DFT results

When tetragonal Rh2Fe2YLaGeSi3 in #99 is calculated with GGA-PBEsol, the ω_log is 20.5 meV and the λ⟨ω²⟩ is 139 meV².
When monoclinic Pd2CoTe2 in #5 is calculated with GGA-PBEsol, the ω_log is 11.9 meV, the defect-free London length λ_L is 75 nm, the clean-limit coherence length is 1825 nm and the λ⟨ω²⟩ is 106 meV².
When cubic PdNb3 in #223 is calculated with GGA-PBEsol, the ω_log is 14.1 meV, the defect-free London length λ_L is 107 nm, the clean-limit coherence length is 4 nm, the Fermi-surface variation of the superconducting energy gap Δ is 30 % and the λ⟨ω²⟩ is 467 meV².
We ran GGA-PBEsol on cubic Ti4CN3 in #221 and found that its ω_log is 38.6 meV, its defect-free London length λ_L is 37 nm, its clean-limit coherence length is 165 nm, its Fermi-surface variation of the superconducting energy gap Δ is 54 % and its λ⟨ω²⟩ is 1160 meV².
We ran GGA-PBEsol on Ni2VGe in P63/mmc and found that its ω_log is 16.2 meV, its defect-free London length λ_L is 100 nm, its clean-limit coherence length is 257 nm and its λ⟨ω²⟩ is 177 meV².
When hexagonal OsMn6Tc in #187 is calculated with GGA-PBEsol, the ω_log is 21.6 meV, the defect-free London length λ_L is 44 nm, the clean-limit coherence length is 22 nm, the Fermi-surface variation of the superconducting energy gap Δ is 34 % and the λ⟨ω²⟩ is 507 meV².
When orthorhombic MoTi2C3 in #62 is calculated with GGA-PBEsol, the ω_log is 14.8 meV, the defect-free London length λ_L is 68 nm, the clean-limit coherence length is 30 nm, the Fermi-surface variation of the superconducting energy gap Δ is 81 % and the λ⟨ω²⟩ is 1154 meV².
We ran GGA-PBEsol on Nb2Mn3Be in R-3m and found that its ω_log is 22.4 meV, its defect-free London length λ_L is 71 nm, its clean-limit coherence length is 49 nm, its Fermi-surface variation of the superconducting energy gap Δ is 47 % and its λ⟨ω²⟩ is 399 meV².